## missing silicon atom with 3 added H near the interface of amorphous SiO<sub>2</sub> on amorphous InGaZnO<sub>4</sub>, 1.8 Å into the amorphous SiO2 from interface 1
HSE06 results
remark: one site in one model; a metastable level; includes a wider rearrangement of the stack; this method missed its lab check
(+3/+2) charge transition level above the a-InGaZnO<sub>4</sub> VBM: 1.25 eV
(+2/+1) charge transition level above the a-InGaZnO<sub>4</sub> VBM: 0.72 eV
(+1/0) charge transition level above the a-InGaZnO<sub>4</sub> VBM: 1.38 eV